We ran LAK on ordered Sc₀.₂₅Ga₀.₂₅Al₀.₂₅In₀.₂₅N (space group #6) (remark: doubtful: it includes the strain energy of another functional's geometry) and found that its E_mix (ref. ScGaAl₂N₄ and ScGaIn₂N₄, both Pm) is 60.05 meV atom⁻¹.